compound, symmetry, case, theory, remark, excess energy with respect to bulk at 0 K with metallic platinum as the reference for surplus atoms [eV per atom], 0 K surface excess energy per nominal area with a metallic Pt reservoir for off-stoichiometric atoms [J/m2]
Pt2Al3, P-3m1, "free-standing 0.97 nm diameter [0001] nanowire, 24 atoms per repeat, as Al14Pt10", PBEsol on rescaled r2SCAN geometries, not checked against measurements, 0.674, 1.64